{"formula": "CrIr2Zn(110)", "sg": "P4/mmm, no. 123", "case": "3.8 Å thick film", "xc": "vdW-DF-cx", "work function Φ [eV]": 4.8}
{"formula": "Mg2PdAl", "sg": "P63/mmc", "case": "(0001) surface, 4.3 Å film", "xc": "mBEEF", "remark": "doubtful", "work function Φ [eV]": 2.8}
{"formula": "TiGa(001)", "sg": "I41/amd, no. 141", "case": "19.2 Å thick film", "xc": "r²SCAN", "work function Φ [eV]": 3.7}
{"formula": "Y6Au5Sn(010)", "sg": "Cmmm, no. 65", "case": "22.8 Å thick film", "xc": "vdW-DF2", "work function Φ [eV]": 3.8}
{"formula": "Y3PdCu2(110)", "sg": "P4/mmm, no. 123", "case": "9.7 Å thick film", "xc": "HSE06", "work function Φ [eV]": 3.2}
{"formula": "Y2Ni2Sn(100)", "sg": "P4/mbm, no. 127", "case": "10.9 Å thick film", "xc": "MS-B86bl", "work function Φ [eV]": 2.8}
{"formula": "PtCu4Ga(11-20)", "sg": "P-3m1, no. 164", "case": "6.2 Å thick film", "xc": "r²SCAN", "work function Φ [eV]": 4.9}
{"formula": "Ag3Zn3Ga2(010)", "sg": "C2/m, no. 12", "case": "5.1 Å thick film", "xc": "r²SCAN", "work function Φ [eV]": 4.1}
{"formula": "Pd4Au2Cu5(100)", "sg": "C2/m, no. 12", "case": "6.4 Å thick film", "xc": "GGA-PBEsol", "work function Φ [eV]": 4.9}
{"formula": "TiMo2", "case": "(110) film, about 11 Å thick", "xc": "optB88-vdW", "work function Φ [eV]": 4.5}
{"formula": "AgAuCl4", "case": "Hg replacing Ag in a sheet, sublattice concentration 1/6", "xc": "HSE06", "work function Φ [eV]": 5.8}
{"formula": "SrCaAg2As2(11-20)", "sg": "P-3m1, no. 164", "case": "6.7 Å thick film", "xc": "GGA-PBEsol", "work function Φ [eV]": 4.2}
{"formula": "HfZrNbS6", "case": "neutral Nb on the Zr site in a sheet, supercell size: 36 atoms", "xc": "r²SCAN", "work function Φ [eV]": 5.6}
{"formula": "Ca2VIr3", "sg": "P63/mmc", "case": "(10-10) surface, 14.2 Å film", "xc": "r²SCAN+SOC", "work function Φ [eV]": 3.1}
{"formula": "Y3Ge2", "sg": "P4/mbm", "case": "(101) surface, 7.3 Å film", "xc": "HSE06", "work function Φ [eV]": 3.1}
{"formula": "YScAu2Ga2", "case": "(11-20)-oriented slab, slab thickness of about 9 Å", "xc": "rev-vdW-DF2", "work function Φ [eV]": 4.5}
{"formula": "ScNi2Cu4(101)", "sg": "I4/mmm, no. 139", "case": "11.2 Å thick film", "xc": "GGA-PBEsol", "work function Φ [eV]": 4.8}
{"formula": "Sc3FeC4", "sg": "Immm", "case": "(010) surface, 8.6 Å film", "xc": "GGA-PBEsol", "work function Φ [eV]": 3.7}
{"formula": "Ta4Ga2N(100)", "sg": "Pbam, no. 55", "case": "3.6 Å thick film", "xc": "HSE12s", "work function Φ [eV]": 4.2}
{"formula": "MgZn2-type TiZn2(10-10)", "case": "4.3 Å thick film", "xc": "r²SCAN", "remark": "doubtful", "work function Φ [eV]": 4.2}
{"formula": "Co2PtNi2Al5(110)", "sg": "P4/mmm, no. 123", "case": "8.0 Å thick film", "xc": "HSE06", "work function Φ [eV]": 4.9}
{"formula": "Fe3Ni5(11-20)", "sg": "R3m, no. 160", "case": "3.7 Å thick film", "xc": "GGA-PBEsol", "work function Φ [eV]": 4.4}
{"formula": "BaAgGaGe2(100)", "sg": "I-4m2, no. 119", "case": "9.2 Å thick film", "xc": "optB86b-vdW", "work function Φ [eV]": 3.5}
{"formula": "Ca4Au2Ge", "sg": "R-3m", "case": "(10-11) surface, 8.6 Å film", "xc": "GGA-PBEsol", "work function Φ [eV]": 2.7}
{"formula": "MgYAlGe2", "sg": "P3m1", "case": "(11-20) surface, 6.4 Å film", "xc": "LDA", "work function Φ [eV]": 4.4}
{"formula": "Si2Te3", "case": "neutral Si on the Te site in a sheet, supercell size: 30 atoms", "xc": "HSE06", "work function Φ [eV]": 4.7}
{"formula": "RhPd(11-20)", "sg": "P3m1, no. 156", "case": "6.8 Å thick film", "xc": "optB88-vdW", "work function Φ [eV]": 5.0}
{"formula": "LiYbO2", "case": "(001)-oriented slab, ~7 Å thick, outermost Yb replaced by Y", "xc": "GGA-PBEsol", "work function Φ [eV]": 4.1}
{"formula": "MgScHf(100)", "sg": "P4/nmm, no. 129", "case": "7.9 Å thick film", "xc": "HSE06", "work function Φ [eV]": 3.2}
{"formula": "TiNb2Mo3(100)", "sg": "Cmm2, no. 35", "case": "9.5 Å thick film", "xc": "LDA", "work function Φ [eV]": 3.4}
{"formula": "V4CrIr5(101)", "sg": "P4/mmm, no. 123", "case": "10.7 Å thick film", "xc": "GGA-PBEsol", "work function Φ [eV]": 4.5}
{"formula": "LaAuGe", "case": "(11-20) film, about 9 Å thick (on the ordered crystal's own axes)", "xc": "GGA-PBEsol", "work function Φ [eV]": 3.7}